layered hexagonal AlN doped with 8.33 cat% Y, held flat (εxx = εyy = +2% referred to the wurtzite phase's (0001) plane, one SQS realization, Al₄₄Y₄N₄₈) was studied in r2SCAN+rVV10, where its effective CN of Al equals 3.8, its mean bond length around Al equals 1.880 Å, its effective CN of Y equals 4.7, its mean bond length around Y equals 2.169 Å, its effective CN of N equals 3.7 and its mean bond length around N equals 1.887 Å.
Os on the Si site in beta-silicon nitride (charge -1, spin 1/2, about Cs symmetry, nucleus: Os with 5 N at 1.89 to 2.46 Å, part of the defect and with the most spin) was studied in HSE06 hybrid DFT (remark: transition-metal guests' couplings missed their lab check; the orbital term is left out, and may be large; the isotropic part lacks core polarization; in a test radical the isotropic part was over 25% off the all-electron value), where its ¹⁸⁹Os anisotropic hyperfine parameter b (A∥ = a + 2b) equals 80.9 MHz.
Re on the Sn site in rutile tin dioxide in P4₂/mnm (total spin moment of 2 μB in the +1 charge state and 3 μB in the 0 charge state) was studied in HSE06 + one-dimensional multiphonon theory (remark: other routes probably dominate; depends on where the coupling is taken; such values missed their lab check badly, and real capture can be far faster), where its direct multiphonon electron capture cross-section at 300 K, charge state +1 equals 4.8e-19 cm², its direct multiphonon electron capture cross-section at 150 K, charge state +1 equals 6.2e-19 cm², its direct multiphonon electron capture cross-section at 450 K, charge state +1 equals 4.8e-19 cm², its direct multiphonon electron capture coefficient at 300 K for the defect in charge state +1 equals 1.2e-11 cm³/s and its local Arrhenius activation energy of the electron-capture cross-section σn at about 300 K, trap charge +1 before capture equals 0.00 eV.
Within HSE06 at r2SCAN's lattice, La on the Ca site adjacent to H in an interstitial position in fluorite calcium fluoride (C_4v-symmetric defect with net charge 0) is found to have a bond length r(H–La) in the defect centre of 2.301 Å.
Within HSE06 on r2SCAN geometries, an O atom (bonded to 2 In and 1 Zn; 3.50 Å from the defect) at an O vacancy with one H 2.2 Å away (charge -1; as H on metal; the missing O was bonded to 2 In and 1 Zn; the metals nearest to the vacant site are In at 1.6 Å, Zn at 1.7 Å, In at 2.4 Å, Ga at 3.3 Å and In at 3.5 Å) in amorphous oxide with a metal composition of In:Ga:Zn = 3:1:1 (remark: such values missed their lab check; a learned potential made the glass; it may ionize in a larger cell; metals trap two of the electrons, and in HSE06 such forms are almost never as stable as charge +1) is found to have a nuclear quadrupole coupling constant C_Q of ¹⁷O of 5.00 MHz.
a bilayer of GaSe-type GaInS2 (S-Ga-In-S from the bottom) on GaSe in AbbA BccB stacking (sites lettered from the bottom, anions in capitals, strained to a common lattice) was studied in DFT-LDA (remark: not checked against measurements), where its energy of the valence band top measured from the vacuum level above equals -6.184 eV and its CB edge position vs. top vacuum level equals -4.755 eV.
Within CCSD(T)//ωB97X-D3(BJ), the gas-phase dissociation SiCl2(OtBu) → SiCl(OtBu) + Cl (remark: not checked against measurements) is found to have a bond strength (BDE, 0 K) of 2.69 eV.
Within r2SCAN+rVV10, aniline adsorbed on bare Si(111), with adatoms and rest atoms (2×2) (adsorbed without dissociation, 0.65/nm²) is found to have a ΔE_vac on adsorption of -0.35 eV.
Within HISS, Se on O's site in monoclinic ZrO2 in P21/c (on the O site with 4 Zr neighbours at a mean 2.21 Å, net spin 0 μB at charge +4 and 1 μB at charge +3, in a metastable form at charge +3) (remark: it has rearranged away from the named sites; one charge is never the lowest (negative U)) is found to have a configuration coordinate displacement ΔQ for the +4/+3 transition of 3.97 amu^½ Å and a largest single-atom relaxation between charge states +4 and +3 of 0.35 Å.
HCl on SiCl-precovered (9.6 nm⁻²) Ni-terminated δ-Ni₂Si(100), b<a<c (cell cross-section 1.05 nm^2) was studied in rev-vdW-DF2 (remark: this method missed its lab check on clean surfaces), where its Ead (negative = bound) equals -0.20 eV.
V adatom on free-standing single-layer hexagonal BN with an SW defect (adsorbed state reached from the upper face, periodic substrate layer of 72 atoms) was studied in HSE06+rVV10 on r2SCAN+rVV10 geometries (remark: the atom heals the defect), where its HOMO energy relative to the vacuum level on the atom's side equals -4.97 eV and its E_LUMO − E_vac (atom side) equals -2.38 eV.
Substitutional Be adjacent to substitutional O in C (carbon) in Fd3̄m (charge -1, Cs symmetry, atom: the defect's Be, with 1 O and 3 C as neighbours) was studied in PBEsol at r2SCAN's lattice, where its Einstein frequency along the stiffest axis (all other atoms fixed) equals 991 1/cm.